Simulation summary

Compound; System; Theory; Remark; Elastic constant C11 [GPa]; Elastic constant C22 [GPa]; Elastic constant C33 [GPa]; Elastic constant C23 [GPa]; Elastic constant C13 [GPa]; Elastic constant C12 [GPa]
polar orthorhombic (Pca21) Hf0.5Zr0.5O2 with Y on 6.25% of the cation sites and compensating vacancies on 1.56% of the O sites; (111) film at -1% biaxial strain, one quasi-random Hf15Zr15Y2O63 cell, single domain, axis 1 the long one and 3 along the polarization as counted from fluorite; PBEsol; not checked against measurements; 381; 380; 374; 132; 128; 161
Ce-alloyed polar Pca2₁ HfO2 with Ce on 6.25% of cation sites; (111) film, -2% biaxial strain, Hf30Ce2O64 SQS cell, single domain, axis 1 = long axis, axis 3 ∥ P (fluorite reference); PBEsol; not checked against measurements; 419; 406; 390; 145; 142; 178